Calculated properties

According to HSE06 ΔSCF on r2SCAN+rVV10 geometries, a surface O atom (bonded to H and Ti, and to Ti of the adsorbate; 0.4 Å above the adsorbate-free surface's top heavy atom) beside the adsorbed product of the step O-H* + Ti(OMe)4 → O-Ti(OMe)3* + MeOH on hydroxylated anatase TiO2(001), with 4.7 terminal OH per nm² (coverage 0.78 per nm²) (remark: its lab check passed, but had no case like this; the real surface's full reconstruction is left out; the product may have lower forms) has a binding energy Eb of the oxygen 1s level with respect to the vacuum level of the surface without adsorbates (calibrated to one measured line) of 537.81 eV and an O 1s relative binding energy (substrate line set to zero) of 2.05 eV.
At the HSE06 ΔSCF on r2SCAN+rVV10 geometries level, an O atom (in CHO2; bonded to C, and to Hf of the surface) of reacted HCOOH (split into CHO2 (on Hf) and H (on N)) on aminated monoclinic HfO2(001), with 3.8 bridging NH2 and 3.8 bridging OH per nm² (coverage 0.95 per nm²) (remark: its lab check passed, but had no case like this; the surface is metastable, as it has a lower form; other products may be lower) shows a binding energy Eb of the oxygen 1s level with respect to the vacuum level of the surface without adsorbates (calibrated to one measured line) of 537.08 eV and an O 1s relative binding energy (substrate line set to zero) of 2.39 eV.
At the HSE06 ΔSCF on r2SCAN+rVV10 geometries level, a surface O atom (bonded to Si, and to Zr of the adsorbate; level with the adsorbate-free surface's top heavy atom; one of 2 alike) beside the adsorbed product of the step O-H* + O-ZrCl3* → (O)2ZrCl2* + HCl (earlier: ZrCl4 binds at O-H and loses Cl as HCl) on (101)-oriented α-cristobalite SiO2 with a single-silanol surface concentration of 4.9 × 10¹⁴ cm⁻² (surface coverage 0.61 nm⁻²) (remark: its lab check passed, but had no case like this; the product may have lower forms) shows a binding energy Eb of the oxygen 1s level with respect to the vacuum level of the surface without adsorbates (calibrated to one measured line) of 537.43 eV and an O 1s relative binding energy (substrate line set to zero) of -0.52 eV.
At the r2SCAN ΔSCF on r2SCAN+rVV10 geometries level, a surface O atom (bonded to 2 W, and to Hf of the adsorbate; 0.5 Å above the adsorbate-free surface's top heavy atom) beside the adsorbed product of the step HfCl4 → HfCl3* + Cl* on 0.5 ML O(3-fold hollow)/W(110)-(2×1) (surface coverage 0.88 nm⁻²) (remark: its lab check passed, but had no case like this; the product may have lower forms) shows a BE(O 1s) relative to the Fermi edge with single-line experimental calibration of 530.71 eV.
According to r2SCAN ΔSCF on r2SCAN+rVV10 geometries, a surface O atom (bonded to 3 Al; 2.4 Å below the adsorbate-free surface's top heavy atom) beside reacted HNMe2 (turned into C2H8N (with H from the slab, with no bond to the surface)) on hydroxylated α-Al2O3(0001) (5.1 terminal OH/nm², 5.1 bridging OH/nm²) (surface coverage 0.73 nm⁻²) (remark: other products may be lower) has a binding energy Eb of the oxygen 1s level with respect to the vacuum level of the surface without adsorbates (calibrated to one measured line) of 536.02 eV, an O 1s relative binding energy (substrate line set to zero) of -0.50 eV, an initial-state O 1s chemical shift referenced to the substrate signal of -0.75 eV and a ΔBE_final(O 1s) vs. substrate peak of 0.25 eV.
According to PBEsol ΔSCF on r2SCAN+rVV10 geometries, a surface O atom (bonded to H and 2 Zr, and to Ti of the adsorbate; 0.1 Å above the adsorbate-free surface's top heavy atom) beside the adsorbed product of the step O-H* + Ti(OiPr)4 → O-Ti(OiPr)3* + iPrOH on hydroxylated m-ZrO2(001) slab with 7.5 bridge-bonded OH per nm² of surface (surface coverage 0.93 nm⁻²) (remark: its lab check passed, but had no case like this; the product may have lower forms) has a binding energy Eb of the oxygen 1s level with respect to the vacuum level of the surface without adsorbates (calibrated to one measured line) of 536.95 eV and an O 1s relative binding energy (substrate line set to zero) of 1.82 eV.
At the r2SCAN ΔSCF on r2SCAN+rVV10 geometries level, an O atom (bonded to H and Si, and to Rh of the surface) of intact adsorbed SiMe3(OH) on adsorbate-free Rh(111) (surface coverage 1.01 nm⁻²) (remark: its lab check passed, but had no case like this) shows a BE(O 1s) relative to the Fermi edge with single-line experimental calibration of 532.32 eV.
At the r2SCAN ΔSCF on r2SCAN+rVV10 geometries level, a surface O atom (bonded to H and La, and to Hf of the adsorbate; donating an H bond to O; 0.2 Å above the adsorbate-free surface's top heavy atom) beside the adsorbed product of the step O-Hf(C5H5)(NMe2)2* + H2O → O-Hf(C5H5)(NMe2)(OH)* + HNMe2 (earlier: HfCp(NMe2)3 binds at O-H and loses NMe2 as HNMe2) on La2O3(0001) (hexagonal, hydroxylated, 10.0 OH/nm²) (surface coverage 0.83 nm⁻²) (remark: its lab check passed, but had no case like this; one of several forms of this termination; the surface is metastable, as it has a lower form; the product may have lower forms; a little less sure, as it converged slowly) shows a binding energy Eb of the oxygen 1s level with respect to the vacuum level of the surface without adsorbates (calibrated to one measured line) of 534.48 eV.
At the HSE06 ΔSCF on r2SCAN+rVV10 geometries level, an O atom (in C12H10Co2O6; bonded to C; 4.1 Å above the adsorbate-free surface's top heavy atom) of reacted dicobalt hexacarbonyl tert-butylacetylene (rearranged) on bare AlN(10-10) (coverage 0.59 per nm²) (remark: its lab check passed, but had no case like this; other products may be lower; less sure, as electrons probably drifted into a level that the hole pulls down) shows a binding energy Eb of the oxygen 1s level with respect to the vacuum level of the surface without adsorbates (calibrated to one measured line) of 539.20 eV.
According to RPBE ΔSCF on r2SCAN+rVV10 geometries, an O atom (in CHO2; bonded to C, and to 3 Ti of the surface; one of 2 alike) of reacted HCOOH (split into CHO2 (on Ti) and H (on Ti)) on adsorbate-free Ti(0001) (surface coverage 0.84 nm⁻²) (remark: its lab check passed, but had no case like this; other products may be lower) has a BE(O 1s) relative to the Fermi edge with single-line experimental calibration of 532.14 eV.
At the PBEsol ΔSCF on r2SCAN+rVV10 geometries level, an O atom (in O3Ru; bonded to Ru, and to P of the surface) of reacted RuO4 (split into O3Ru (on In and P) and O (on In and P)) on bare InP(110) (coverage 0.68 per nm²) (remark: its lab check passed, but had no case like this; other products may be lower) shows a binding energy Eb of the oxygen 1s level with respect to the vacuum level of the surface without adsorbates (calibrated to one measured line) of 536.22 eV.
According to HSE06 ΔSCF on r2SCAN+rVV10 geometries, a surface O atom (bonded to 2 Ga, and to Al of the adsorbate; 1.8 Å below the adsorbate-free surface's top heavy atom) beside the adsorbed product of the step O-H* + AlCl3 → O-AlCl2* + HCl on hydroxylated β-Ga2O3(010), with 5.8 terminal OH and 5.8 bridging OH per nm² (coverage 0.73 per nm²) (remark: its lab check passed, but had no case like this; the product may have lower forms) has a binding energy Eb of the oxygen 1s level with respect to the vacuum level of the surface without adsorbates (calibrated to one measured line) of 535.74 eV and an O 1s relative binding energy (substrate line set to zero) of -0.02 eV.
According to r2SCAN ΔSCF on r2SCAN+rVV10 geometries, a surface O atom (bonded to Ge, and to Ti of the adsorbate; level with the adsorbate-free surface's top heavy atom) beside the adsorbed product of the step O-H* + Ti(NMe2)4 → O-Ti(NMe2)3* + HNMe2 on Ge(100)-(2×1), with one OH and one H on each dimer, and every OH on the same side of the row (coverage 0.78 per nm²) (remark: its lab check passed, but had no case like this; the product may have lower forms) has a binding energy Eb of the oxygen 1s level with respect to the vacuum level of the surface without adsorbates (calibrated to one measured line) of 534.77 eV.
According to PBEsol ΔSCF on r2SCAN+rVV10 geometries, an O atom (bonded to C, and to Ga of the surface) of intact adsorbed hexafluoroacetylacetone (enol) on bare GaN(10-10) (coverage 1.01 per nm²) (remark: its lab check passed, but had no case like this; at best metastable, as a reacted form is lower) has a binding energy Eb of the oxygen 1s level with respect to the vacuum level of the surface without adsorbates (calibrated to one measured line) of 537.18 eV.
At the r2SCAN ΔSCF on r2SCAN+rVV10 geometries level, an O atom (in C5HF6O2; bonded to C, and to Sn of the surface; one of 2 alike) of reacted hexafluoroacetylacetone (enol) (split into C5HF6O2 (on Sn) and H (on O)) on clean rutile SnO2(110) surface (surface coverage 0.78 nm⁻²) (remark: its lab check passed, but had no case like this; other products may be lower) shows a binding energy Eb of the oxygen 1s level with respect to the vacuum level of the surface without adsorbates (calibrated to one measured line) of 538.24 eV, an O 1s relative binding energy (substrate line set to zero) of 1.30 eV, an initial-state O 1s chemical shift referenced to the substrate signal of 0.59 eV and a ΔBE_final(O 1s) vs. substrate peak of 0.71 eV.
At the PBEsol ΔSCF on r2SCAN+rVV10 geometries level, an O atom (in C4H12O4Ti; bonded to C and Ti; O-C 1.40 Å, O-Ti 1.77 Å) of reacted Ti(OMe)4 (turned into C4H12ClO4Ti (with Cl from the slab, on Si)) on Si(100)-(2×1) with two Cl atoms per dimer, one at each end (surface coverage 0.85 nm⁻²) (remark: its lab check passed, but had no case like this; other products may be lower) shows a binding energy Eb of the oxygen 1s level with respect to the vacuum level of the surface without adsorbates (calibrated to one measured line) of 537.15 eV.
According to r2SCAN ΔSCF on r2SCAN+rVV10 geometries, a surface O atom (bonded to 2 Zn, and to Zn of the adsorbate; 0.3 Å above the adsorbate-free surface's top heavy atom) beside the adsorbed product of the step O-ZnEt* + OH → O-Zn(OH)* + Et (earlier: ZnEt2 binds at O-H and loses Et as C2H6) on hydroxylated wurtzite ZnO(0001) (5.6 bridging OH/nm²) (surface coverage 0.92 nm⁻²) (remark: its lab check passed, but had no case like this; the slab has an unscreened polarization field; the slab's own field lowers the top's lines by roughly 0.2 eV against the substrate's; the product may have lower forms) has a binding energy Eb of the oxygen 1s level with respect to the vacuum level of the surface without adsorbates (calibrated to one measured line) of 532.29 eV, an O 1s relative binding energy (substrate line set to zero) of -0.98 eV and an initial-state O 1s chemical shift referenced to the substrate signal of -0.98 eV.
At the HSE06 ΔSCF on r2SCAN+rVV10 geometries level, a surface O atom (bonded to 3 Y, and to C of the adsorbate; 0.3 Å below the adsorbate-free surface's top heavy atom) beside intact adsorbed HCOOH on bare bixbyite Y2O3(111) (coverage 0.52 per nm²) (remark: its lab check passed, but had no case like this; at best metastable, as a reacted form is lower) shows a binding energy Eb of the oxygen 1s level with respect to the vacuum level of the surface without adsorbates (calibrated to one measured line) of 535.78 eV and an O 1s relative binding energy (substrate line set to zero) of 2.03 eV.
At the PBEsol ΔSCF on r2SCAN geometries level, an O atom (bonded to 2 Zr at 2.02 to 2.15 Å and 1 Hf at 2.29 Å; 2.1 Å from the defect's centre; 4.0 Å into the orthorhombic Hf0.5Zr0.5O2 from the electrode's outer plane that the polarization points towards) at an O vacancy (2.0 Å into the orthorhombic Hf0.5Zr0.5O2 from the electrode's outer plane that the polarization points towards) in a stack of orthorhombic Hf0.5Zr0.5O2 MIM structure with W(001) electrodes (remark: atoms' shifts narrowly missed their lab check; one small model of the interface; the oxide's binding energies are probably too high) shows an O 1s XPS peak position in binding energy (EF = 0, calibrated to one measured peak) of 530.79 eV.
At the r2SCAN ΔSCF on r2SCAN+rVV10 geometries level, a surface O atom (bonded to Si, and to C of the adsorbate; level with the adsorbate-free surface's top heavy atom) beside reacted CF2 (turned into CHF2 (with H from the slab, on O)) on OH-terminated 4H-SiC(0001) (one OH per surface Si atom) (surface coverage 1.02 nm⁻²) (remark: an idealized termination; other products may be lower) shows a binding energy Eb of the oxygen 1s level with respect to the vacuum level of the surface without adsorbates (calibrated to one measured line) of 537.55 eV.
At the HSE06 ΔSCF on r2SCAN+rVV10 geometries level, an O atom (in HO2; bonded to H and O; accepting an H bond from O, donating an H bond to N) of the adsorbed product of the step NH2* + H2O2 → OOH* + NH3 on NH2-, OH- and NH-terminated amorphous Si2N2O (1.7, 3.4 and 3.4 per nm², respectively) (surface coverage 0.85 nm⁻²) (remark: its lab check passed, but had no case like this; one small patch, and a learned potential made the glass; the surface is metastable, as it has a lower form; the product may have lower forms; less sure, as electrons probably drifted into a level that the hole pulls down) shows a binding energy Eb of the oxygen 1s level with respect to the vacuum level of the surface without adsorbates (calibrated to one measured line) of 538.74 eV and an O 1s relative binding energy (substrate line set to zero) of 2.42 eV.